Calculated properties

Q: What does HISS give for an O vacancy near the interface of amorphous La2O3 on amorphous HfO2 (4.1 Å into the amorphous HfO2 from interface 2, at a site bonded to 3 Hf) (remark: one site in one model; the glass itself may hold the carrier; the same calculation in HSE06 missed its lab check)?
A: The thermodynamic transition level ε(0/-2) relative to the valence band maximum of amorphous La₂O₃ is 4.80 eV.

Q: What does r2SCAN on HSE06 geometries give for a defect pair of substitutional gold and substitutional germanium (Au_Si–Ge_Si) in diamond cubic elemental silicon (charge +1, spin 1, about Cs symmetry, nucleus: Si with 3 Si at 2.34 to 2.36 Å and 1 Au at 2.43 Å, 2.43 Å from the atom with the most spin) (remark: the ground state is unsure)?
A: The net spin within the atom's Voronoi cell is 0.257 electrons.

Task: estimate the HSE06 result for C on Si's site next to Hf on Si's site in β-Si3N4 [P63/m] (charge -3, spin 1/2, about C1 symmetry, nucleus: Si with 4 N at 1.70 to 1.74 Å, 2.6 Å from the atom with the most spin).
Answer: net spin within the atom's Voronoi cell 0.021 electrons, site-projected net spin of s character (PAW sphere) 0.010 electrons, spin-up minus spin-down p occupation in the atom's PAW sphere 0.010 electrons and d-projected spin magnetization within the atom's PAW sphere 0.002 electrons

Task: estimate the HSE06 result for a defect pair of a sulfur-on-nitrogen substitution and the nitrogen self-interstitial (S_N–Nᵢ) in wurtzite aluminium nitride (ground-state configuration in each charge state) (remark: the pair may not be bound; it may have changed its form; not checked against measurements).
Answer: formation enthalpy change of the defect in charge state +1 with -2% equibiaxial strain in the (001) plane, Fermi energy at the valence-band edge 326 meV

Task: estimate the HSE06 on r2SCAN geometries result for an O atom (bonded to 1 In and 2 Ga; 3.70 Å from the defect) at interstitial H (charge +1; as a hydroxyl; nearest metals Ga at 2.5 Å, In at 2.6 Å, In at 2.9 Å, Ga at 3.1 Å and Ga at 3.2 Å) in amorphous indium-gallium oxide (1:1 In:Ga) (remark: such values missed their lab check; a learned potential made the glass).
Answer: ¹⁷O quadrupole coupling C_Q (eQV_zz/h) -6.20 MHz

Task: estimate the HSE06 ΔSCF on r2SCAN+rVV10 geometries result for a surface Hf atom (bonded to 4 O and 2 F, and to O of the adsorbate; 1.0 Å below the adsorbate-free surface's top heavy atom) beside intact adsorbed RuO4 on HfO₂(001) (monoclinic, fluorinated, bridging F: 7.6 nm⁻²) (surface concentration Γ = 0.95 nm⁻²) (remark: its lab check passed, but had no case like this; one of several forms of this termination; the surface is metastable, as it has a lower form; its calibration, in a metal, may not carry over; less sure for a transition metal in a compound).
Answer: binding energy Eb of the hafnium 4f7/2 level with respect to the vacuum level of the surface without adsorbates (calibrated to one measured line) 22.74 eV

Q: What does r²SCAN give for the Ia-3 phase of In₂O₃ with cerium incorporated at 3.12% of its indium sites (9.5×10²⁰ dopants per cm³) (ordered neutral dopants, site coordinated by 6 O, undoped-host r2SCAN lattice, point symmetry 2) (remark: not checked against measurements; another form is close in energy, and other methods may prefer it; dopant states pin the Fermi level, so the carrier count is an estimate)?
A: The (EF − E_CBM)_SOC − (EF − E_CBM)_noSOC for the rigid-band pristine host with the same number of electrons is -0.001 eV.

Task: estimate the HSE06 result for Ta on Ge's site in diamond-cubic Ge [Fd-3m] (remark: an unsure finite-size correction; spin-orbit coupling matters here, and is left out; less sure for a partly filled d or f shell; this method missed its lab check).
Answer: E(-/0) - E_VBM 0.34 eV and E_CBM - E(-/0) 0.41 eV

Task: estimate the harmonic transition-state theory on RPBE//rev-vdW-DF2 result for the reaction CH3OH* → CH3* + OH* on Ir(111) precovered with 1.9 hfac per nm² (1.61 nm² cell, hfac: hexafluoroacetylacetonate) (remark: the layer rearranges into a higher form than its reference, and a lower one may exist).
Answer: log10 of the site-normalized backward rate constant in s⁻¹ at unit coverages, 300 °C -3.4

Q: What does PBE0-D3(BJ)//ωB97X-D3(BJ) give for the gas-phase dissociative electron attachment e⁻ + Sb(OH)(OiPr)2 → Sb(OH)(OiPr)⁻ + OiPr (remark: not checked against measurements)?
A: The reaction threshold energy from thermochemistry at 0 K is 2.10 eV.

Q: What does r2SCAN with half a core hole give for an O atom (neighbours Ga at 1.87 Å (which has 5 O), Ga at 1.95 Å (6 O), Ga at 2.06 Å (6 O), Ga at 2.09 Å (5 O)) in amorphous indium-gallium oxide (1:5 In:Ga) (quenched, defect-free, sample ID 2, 1 eV broadening applied, energy calibrant: measured ZnO peak) (remark: such values missed their lab check; a learned potential made the glass)?
A: The onset energy of the oxygen K-edge NEXAFS spectrum at the 0.25 Mb level is 533.18 eV, the O K-edge XAS intensity-weighted average energy (IWAE, 528–548 eV) is 539.68 eV, the O K-edge XANES peak energy (peak 1 of 3) is 535.6 eV, the O K-edge absorption peak energy (2nd of 3 peaks) is 538.0 eV and the energy of the 3rd of 3 absorption maxima at the oxygen K edge is 541.5 eV.

Q: What does r2SCAN+rVV10 give for the band of the O-H stretch of OH bonded to Zr (the 3rd highest in wavenumber of 3 such; one mode per cell) at the reacting site before the step Zr-O-H* + Hf(NMe2)4 → Zr-O-Hf(NMe2)3* + HNMe2 (earlier: ZrCl4 binds at O-H and loses Cl as HCl, then H2O replaces the grafted group's Cl with OH, releasing HCl (three times)) on α-cristobalite SiO₂(101) with a single-silanol density of 4.9 nm⁻² (1.6 nm² per periodic cell)?
A: The average length of the bonds undergoing the stretching vibration is 0.963 Å and the Cartesian harmonic force constant k coupling the two atoms along their bond is 49.4 eV/Å².

Task: estimate the r2SCAN+rVV10//rev-vdW-DF2 result for CH₂C(O)CHC(O)O(a) → CH₂C(O)CHCO(a) + O(a) on the Rh(100) facet (remark: not checked against measurements).
Answer: reaction energy for separately adsorbed reactants and products -0.18 eV

Task: estimate the r²SCAN result for an O atom (bonded to 4 In; 3.12 Å from the defect) at an O vacancy holding two H (charge +2; as one H on metal and a hydroxyl; the missing O was bonded to 4 In; nearest metals In at 2.0 Å, In at 2.3 Å, In at 2.4 Å, In at 2.9 Å and In at 4.0 Å) in amorphous In2O3 (remark: not checked against measurements; a learned potential made the glass; without the cell's charged background, about 0.2 eV higher per unit of positive charge; with the core hole its sign may differ).
Answer: initial-state contribution to the O 1s binding energy shift from the average over O atoms in the defect-free film 0.26 eV and ΔEB(O 1s, initial state) with respect to the same site in the defect-free cell 0.07 eV

Q: What does HSE06 give for interstitial manganese (Mnᵢ) in zinc-blende Si₀.₅Ge₀.₅ (an ordered alloy, charge +2, spin 5/2, about Td symmetry, nucleus: Si with 4 Ge at 2.40 Å, 6.07 Å from the atom with the most spin, mean of 12 alike)?
A: The net spin within the atom's Voronoi cell is 0.004 electrons and the spin-up minus spin-down p occupation in the atom's PAW sphere is 0.002 electrons.

Task: estimate the harmonic transition-state theory on r2SCAN+rVV10//rev-vdW-DF2 result for MoF₃* → MoF₂* + F* on the Si-terminated (101̄1) surface of hexagonal MoSi₂ (remark: the same calculation in rev-vdW-DF2 missed its lab check on barriers; the saddle has no imaginary mode on a rigid slab; the path may not begin at the reactant's pose).
Answer: log10 of the site-normalized backward rate constant in s⁻¹ at unit coverages, 300 °C 7.2

Task: estimate the B3LYP-D4/C-PCM result for the second transition state in the aqueous oxidation of the Ge-H bond of Ge(GeH3)2F-H (a cluster model of germanium) by peracetic acid (3 further explicit waters, etchant at 1 mol/L, multistep oxidation; at this point: Ge-O forms, H-O forms, Ge-H breaks and O-O breaks).
Answer: germanium–hydrogen separation along the bond to the leaving group 1.630 Å, imaginary frequency magnitude 781 1/cm, r(Ge–O, forming) 3.020 Å and entering group–reaction centre–leaving group angle 6 °

Q: What does RPBE give for ruthenium monosilicide (RuSi) [Pm3̄m] (uniaxial tension along [100] superimposed on a constant hydrostatic pressure of 8 GPa, other stress components relaxed, stress and strain relative to the hydrostatic state) (remark: past the first instability in r2SCAN)?
A: The true stress at 10% tensile strain is 27.7 GPa and the true stress at 12.5% tensile strain is 26.9 GPa.

Task: estimate the r²SCAN result for amorphous MgSiO₃ with one added Ni atom (averaged over the lowest-energy site in each cell) (remark: not checked against measurements; a learned potential made the glass).
Answer: E(+/2+) - E_VBM 1.70 eV and E(-/+) - E_VBM 3.29 eV

Task: estimate the LAK ΔSCF on r2SCAN geometries result for a Hf atom (bonded to 5 O at 2.02 to 2.21 Å, 1 H at 2.14 Å and 1 N at 2.42 Å; bonded to the added H; 2.5 Å into the amorphous HfO2 from the electrode's outer plane) at interstitial H (1.6 Å into the amorphous HfO2 from the electrode's outer plane) in a stack of amorphous HfO2 between TiN(001) electrodes (remark: atoms' shifts narrowly missed their lab check; one small model of the interface; the stack has a lower, rebuilt form; includes a wider rearrangement of the stack; atoms move off their sites; a final state screened by an electron from the metal, up to 1 eV under the poorly screened one; the oxide's binding energies are probably too high).
Answer: Hf 4f binding-energy shift from gaseous HfF₄ (Fermi-level reference for the solid, vacuum-level reference for the gas) -7.99 eV

Task: estimate the TASK result for V_Ga close to the coherent Al₀.₂₅Ga₀.₇₅N/GaN(0001) heterointerface, Al₀.₂₅Ga₀.₇₅N strained to GaN (in GaN, 1.0 Å from interface 1 (GaN (0001), Ga face, against Al₀.₂₅Ga₀.₇₅N), 4 N neighbours) (remark: one site in one model; the defect moves or rebonds away from this site; the same calculation in HSE06 missed its lab check).
Answer: Fermi level position above the GaN VBM where the stable charge state changes between +3 and 0 0.03 eV

Q: What does optB88-vdW//rev-vdW-DF2 give for the reaction SiH3CH3* → CH3* + SiH3* on Ni-terminated δ-Ni2Si(100) (axes b < a < c) precovered with 2.9 PF3 per nm² (slab cell with a surface area of 1.05 nm²) (remark: not checked against measurements; it may split as it lands; the layer rearranges into a higher form than its reference, and a lower one may exist)?
A: The reaction energy for separately adsorbed reactants and products is 0.11 eV.

Task: estimate the r2SCAN-D4/SMD//B3LYP-D4 with no outer waters result for the aqueous conversion of [TaOF2(OH)2(H2O)]⁻ (distorted octahedral, singlet) to [TaF2(OH)4]⁻ (octahedral, singlet) (water in the balanced reaction taken as liquid) (remark: not checked against measurements).
Answer: ΔG° at 25 °C -0.4 kJ mol⁻¹

Task: estimate the PBEsol on HSE06 geometries result for a ruthenium-on-zirconium substitution (Ru_Zr) in monoclinic zirconium oxide (charge -3, spin 1/2, about C1 symmetry, nucleus: Zr with 7 O at 2.12 to 2.30 Å and 1 Ru at 2.68 Å, 2.68 Å from the atom with the most spin) (remark: hardly checked against measurements for such a metal; this charge is never the stable one; the isotropic part lacks core polarization).
Answer: b(⁹¹Zr) (axial hf coupling, A∥ = a + 2b) 0.93 MHz

Q: What does r²SCAN give for a Zn atom (bonded to 4 O and 1 H; to 4 O without the defect; 1.81 Å from the defect) at interstitial H (charge -1; as H on metal; nearest metals Zn at 1.6 Å, Zn at 1.8 Å, Zn at 2.2 Å, Zn at 3.3 Å and Zn at 3.3 Å) in amorphous indium-zinc oxide (1:5 In:Zn) (remark: such values missed their lab check; a learned potential made the glass; usually not the lowest form at this charge; includes a lasting rearrangement of the glass)?
A: The ⁶⁷Zn quadrupolar coupling constant C_Q is 19.0 MHz and the η (EFG) is 0.87.

Task: estimate the ωB97X-D3(BJ) result for the reaction of RhF₆ with PH₃ to form Rh(PH₂)F₅ and HF in the gas phase (remark: a species has a lower, rearranged form; a species is a high-lying quartet, not what would really form).
Answer: Rh-P bond length in the first product (bond formed by the reaction) 2.33 Å, BO_Mayer(Rh–P) of the new bond in product 1 0.77 and net atomic charge of Rh in the first product by Hirshfeld partitioning 0.79 e

Task: estimate the rev-vdW-DF2 result for the elementary step HCOOH* → COOH* + H* on CH₃-covered Ru(0001) with 5.9 preadsorbed CH₃ per nm² (slab cell with a surface area of 1.02 nm²) (remark: this method missed its lab check on clean surfaces' barriers).
Answer: reaction barrier measured from the adsorbed reactant 0.41 eV, reverse reaction barrier with respect to separately adsorbed products 1.24 eV and ΔETS relative to the clean surface (gas-phase reference for both) 0.33 eV

Q: What does rev-vdW-DF2 give for SiH2I2 adsorbed on Si-terminated CoSi2(111) precovered with 2.7 Me-amd per nm² (1.49 nm² cell, Me-amd: N,N'-dimethylacetamidinate) (remark: the layer has a lower arrangement that the search missed)?
A: The length of the longest I-Si bond within the adsorbed species is 2.52 Å and the r(Si–H) within the adsorbate is 1.50 Å.

Q: What does BEEF-vdW on rescaled rev-vdW-DF2 geometries give for H in place of one Si atom 4.5 Å below the Si-terminated IrSi(011) surface (axes b < a < c, H sits at the side of the vacancy, whose formation is included) (remark: the same calculation in rev-vdW-DF2 missed its lab check on pure metals; a whole plane shifted sideways, so it may depend on the slab's size)?
A: The energy to substitute H for Si, with H from ½ H₂(g) and Si returned to Si(s) is 2.78 eV.

Q: What does PBEsol on r2SCAN geometries give for Rh on V's site in V2N [P-31m] (rich limits set by the pure elements or spontaneous vacancies, ignoring other compounds) (remark: not checked against measurements)?
A: The Rh impurity formation energy in the V-rich limit, referenced to bulk Rh is 2.32 eV and the Rh impurity formation energy in the N-rich limit, referenced to bulk Rh is 0.63 eV.

Q: What does HISS give for N on O's site near the interface of SiO2 on Si(001) (0.5 Å into the amorphous SiO2 from interface 2, at a site bonded to 2 Si, Fermi level at the VBM of Si, against N2 molecules and O2 molecules) (remark: one site in one model; not checked against measurements)?
A: The formation energy (q = 0) is 4.84 eV and the formation energy (q = -1) is 5.03 eV.

Q: What does HSE06 give for a defect pair of an aluminum-on-titanium substitution and a fluorine-on-oxygen substitution (Al_Ti–F_O) in rutile (titanium(IV) oxide) (charge +1, spin 1/2, about C1 symmetry, nucleus: O with 1 Al at 1.94 Å and 2 Ti at 2.16 to 2.17 Å, with the most spin)?
A: The smallest-magnitude principal value of the ¹⁷O hyperfine tensor is 77.2 MHz, the ¹⁷O HFC principal value Aii (second largest in magnitude) is 78.4 MHz, the oxygen-17 hyperfine interaction tensor eigenvalue farthest from zero is -315 MHz and the core-polarization contribution to the ¹⁷O isotropic hyperfine coupling constant is 112 MHz.